{"compound": "potassium indium sulfide (KInS)", "space_group": "P2_1/m, #11", "system": "+3% (001) biaxial strain, out-of-plane dimension fixed", "method": "r2SCAN+SOC", "ΔE vs. the undeformed cell [meV per atom]": 5.409, "direction-averaged in-plane stress σip (positive for tension) [GPa]": 0.897}
{"compound": "F6 Fe1 Ge1", "space_group": "R-3, #148", "method": "r2SCAN+rVV10", "remark": "doubtful: the run may have ended in a false, metastable or unconverged electronic or spin state", "electronic density of states near the Fermi level (within about 0.2 eV) [states/eV per atom]": 0.660, "DOS spin polarization near EF [%]": -100}
{"compound": "HfZr3C4", "space_group": "Pm-3m", "method": "LDA", "calculated energy gap [eV]": 0.00}
{"compound": "Sc2MnNi2Sn intermetallic", "space_group": "P-3m1, #164", "method": "r2SCAN+rVV10", "total magnetic moment per atom [μ_B/atom]": 0.75}
{"compound": "Pd2CuAgSn8 intermetallic", "space_group": "I4/mmm, #139", "method": "HSE", "enthalpy of formation [eV per atom]": -0.18}
{"compound": "Ag1 Cu1 Ga2 S2 Te2", "space_group": "C2, #5", "method": "N12", "highest phonon frequency at q = 0 for the cell used in the calculation [cm-1]": 313.4}
{"compound": "K3 O1 Rb3 Se2", "space_group": "Fmm2, #42", "method": "r²SCAN", "remark": "without LO-TO splitting", "highest optical phonon frequency at Γ [cm-1]": 350}
{"compound": "lanthanum iridium silicide (LaIrSi)", "space_group": "P4/nmm, #129", "method": "GGA-PBEsol", "minimum optical phonon frequency ω_min at the Γ point (imaginary modes negative) [cm-1]": 102.4}